HgH2PO4 (P21/c): theory against experiment

Density. Measurements give 4.7 g/cm³ (single crystal). Calculations give 5.08 g/cm³ with r2SCAN+rVV10 and 4.84 g/cm³ with HSE06+D3.